Compound; Case; Theory; Remark; BDE at 0 K [eV]
the gas-phase dissociation In(NH2)3 → In(NH2)2 + NH2; -; r2SCAN-D4//ωB97X-D3(BJ); not checked against measurements; 2.75
gas-phase dissociation YHEt2 → YEt2 + H; -; ωB97M-V//ωB97X-D3(BJ); not checked against measurements; 3.23
gas-phase dissociation 4-MeOC6H4NH2 → C6H6NO (SMILES Nc1ccc([O])cc1) + CH3; parent molecule: 4-methoxyaniline; r2SCAN-D4//ωB97X-D3(BJ); not checked against measurements; 2.06
the gas-phase dissociation Ti(CH2SiMe3)Cl3 → Ti(CH2SiMe3)Cl2 + Cl; -; r2SCAN-D4//ωB97X-D3(BJ); not checked against measurements; 4.51
gas-phase dissociation SiMe3(OAc) → SiMe2(OAc) + CH3; -; B2GP-PLYP-D3(BJ)//ωB97X-D3(BJ); not checked against measurements; 3.89
gas-phase dissociation EtNH2 → C2H5 + NH2; parent molecule: ethylamine; CCSD(T)//ωB97X-D3(BJ); not checked against measurements; 3.56
gas-phase dissociation SnMe2I2 → SnMe2I + I; -; PBE0-D3(BJ)//ωB97X-D3(BJ); not checked against measurements; 2.82
the gas-phase dissociation AlH2(NEt2) → AlH2 + NEt2; -; CCSD(T)//ωB97X-D3(BJ); not checked against measurements; 4.08
WI + I channel of gas-phase WI2 dissociation; -; CCSD(T)//ωB97X-D3(BJ); not checked against measurements; 3.14
the gas-phase dissociation TaF5(SMe2) → TaF5 + Me2S; -; ωB97M-V//ωB97X-D3(BJ); not checked against measurements; 1.00
unimolecular gas-phase decomposition of SiH2(CF3) to SiH2 + CF3; -; B2GP-PLYP-D3(BJ)//ωB97X-D3(BJ); not checked against measurements; 2.63
the gas-phase dissociation HfH(vinyl)3 → HfH(vinyl)2 + C2H3; -; ωB97M-V//ωB97X-D3(BJ); not checked against measurements; 3.78
RuBr(CO)4 + Br channel of gas-phase RuBr2(CO)4 dissociation; -; r2SCAN-D4//ωB97X-D3(BJ); not checked against measurements; 2.62
SiH2(SH) + H channel of gas-phase SiH3(SH) dissociation; -; ωB97M-V//ωB97X-D3(BJ); not checked against measurements; 3.83
TiF2(OH) + F channel of gas-phase TiF3(OH) dissociation; -; B2GP-PLYP-D3(BJ)//ωB97X-D3(BJ); not checked against measurements; 5.73
SiCl2Br + H channel of gas-phase SiHCl2Br dissociation; -; B2GP-PLYP-D3(BJ)//ωB97X-D3(BJ); not checked against measurements; 3.74